amorphous InGaZnO4 cooled from the melt at 270 K/ps, Ga atom (bonded to 4 O; 3.91 Å from the defect) at an O vacancy holding two H (charge +2; as one H on metal and a hydroxyl; the missing O was bonded to 2 Ga and 1 Zn; nearest metals Ga at 1.8 Å, Zn at 1.9 Å, Ga at 2.4 Å, In at 2.8 Å and Zn at 3.6 Å) | LAK on r²SCAN geometries (remark: such values missed their lab check; a learned potential made the glass; includes a lasting rearrangement of the glass; the sign means little, as η is near 1) | ⁷¹Ga QCC (C_Q) -6.4 MHz